compound  symmetry  system  functional  remark  result
InGaS₂Se  Cmc2₁, #36  -1.5% uniaxial strain parallel to [010]  r²SCAN+D3(BJ)  -  energy relative to the unstrained structure 0.600 meV/atom; tension-positive uniaxial stress -0.566 GPa
Rb₂YScS₄  P2/m, #10  -  vdW-DF2  doubtful  conduction-band effective mass 0.80 m_e
LaPtNiSi  R3m  on the lattice of LaPtNiAl  r²SCAN+rVV10  -  electronic density of states near the Fermi level (within about 0.2 eV) 0.446 states/eV per atom; Fermi-surface average of vF 6.058 10⁵ m/s
MgAl₂Te₄  P4̄2m, #111  -  r2SCAN  -  atomic volume 32.7 Å³/atom